Q: What does DFT (r2SCAN) give for the (1 1 2) ordered FeGa₀.₂₅Al₀.₇₅ surface (space group Pmmm)?
A: The work function is 4.7 eV.

Task: estimate the DFT (r2SCAN) result for NiSc₂Ge (space group P2₁/m).
Answer: mean energy of a set of vacancies 1.84 eV

Task: estimate the DFT (r2SCAN) result for Zn₅AuSc₆ (space group Cmmm).
Answer: bulk modulus 87 GPa

Task: estimate the DFT (r2SCAN) result for LaScCu2Si2 (space group P-3m1).
Answer: volume 18 Å³/atom

Task: estimate the DFT (r2SCAN) result for Nb₅K₂O₉ (space group P4/mmm).
Answer: bulk modulus 197 GPa

Q: What does r2SCAN+D4 give for Nb₃Te₂ (space group I4/mmm)?
A: The bulk modulus is 59 GPa.

Q: What does DFT (r2SCAN) give for the (31-2) surface of Hf4TiN5 (space group C2/m) (slab: large)?
A: The adsorption energy of O by r2SCAN is -1.548 eV.

Q: What does r2SCAN+rVV10 give for TaSc₄N₅ (space group C2/m)?
A: The density is 6.50 g/cm³, the energy above competing phases is 23 meV/atom, the cohesive energy is 7.04 eV/atom and the states at Fermi level is 0.19 per eV per atom.

Task: estimate the DFT (r2SCAN) result for Ge6SiO8 (space group P63mc).
Answer: volume 16 Å³/atom

Q: What does DFT (r2SCAN) give for MgV36Rh17C18 (space group P-6m2)?
A: The shear modulus is 101 GPa and the Young's modulus is 267 GPa.

Q: What does DFT (r2SCAN) give for the (011̄2) W₂Ba₃O₉ surface (space group R3̄c)?
A: The surface energy is 0.5 J/m2.

Task: estimate the DFT (r2SCAN) result for the (202̄1) Al₂BaGe₂ surface (space group P3̄m1).
Answer: surface energy 0.6 J/m2